Simulation summary

crystal  space group  theory  remark  formation energy [eV per atom]
Bi₄Se₄I₃Cl  Cm  PET-MAD-S 1.6+D3(BJ) (machine-learned potential)  -  -0.66
intermetallic Ti₅Ir₃  P4/mmm  PBEsol  -  -0.74
intermetallic Ta₅V₂  R3̄m  HSE06  -  0.03
TaNb₃CN  Imm2  HSE06  doubtful: it includes the strain energy of another functional's geometry  -0.71